With r2SCAN, we obtain for cleavage through a sheet of Mn on Ta sites in the (10-10) plane of TaN in P-6m2 (WC-type structure, 2.95 Mn per nm² or 1 per 4 primitive cells of the plane, neutral cell, cut between atomic planes 1.70 Å apart, with N outermost on one side and Ta on the other) (remark: r2SCAN probably overstates the clean faces' magnetism) a rigid-body separation energy E_sep at a crack opening of 2.2 Å of 5.441 J m-2 and an unrelaxed cleavage energy at full separation of 5.795 J m-2.
Calculations on decohesion between adjacent (11-20) planes in Co in P63/mmc (cut between atomic planes 1.23 Å apart) with PBEsol yield a rigid-body separation energy E_sep at a crack opening of 0.15 Å of 0.170 J m-2, a rigid-body separation energy E_sep at a crack opening of 0.3 Å of 0.574 J m-2, a rigid-body separation energy E_sep at a crack opening of 0.45 Å of 1.097 J m-2, a rigid-body separation energy E_sep at a crack opening of 0.56 Å of 1.509 J m-2, a rigid-body separation energy E_sep at a crack opening of 0.6 Å of 1.659 J m-2 and a rigid-body separation energy E_sep at a crack opening of 0.8 Å of 2.387 J m-2.
Calculations on (111) cleavage with Al replacing Si atoms at the fracture plane in CoSi2 in Fm-3m (fluorite-type structure, 2.05 Al per nm² or 1 per 4 primitive cells of the plane, neutral cell, cut between atomic planes 1.53 Å apart, with Si outermost on both sides) with r2SCAN yield a rigid-body separation energy E_sep at a crack opening of 0.25 Å of 0.390 J m-2, a rigid-body separation energy E_sep at a crack opening of 0.45 Å of 0.963 J m-2, a rigid-body separation energy E_sep at a crack opening of 0.65 Å of 1.534 J m-2, a rigid-body separation energy E_sep at a crack opening of 0.9 Å of 2.141 J m-2, a rigid-body separation energy E_sep at a crack opening of 1.4 Å of 2.920 J m-2 and a rigid-body separation energy E_sep at a crack opening of 2.2 Å of 3.316 J m-2.